First-principles data

- cubic Cs2MgSnBr6 (Fm-3m): r2SCAN + SOC r2SCAN gap with the coupling 2.67 eV
- monoclinic Cs4HClF2 (P2/m): r2SCAN + SOC r2SCAN gap with the coupling 3.62 eV
- monoclinic Ag2HgGeSeS3 (Cm): r2SCAN + SOC r2SCAN gap with the coupling 0.42 eV
- orthorhombic Y2Cr3O12 (Fddd): r2SCAN + SOC r2SCAN gap with the coupling 2.29 eV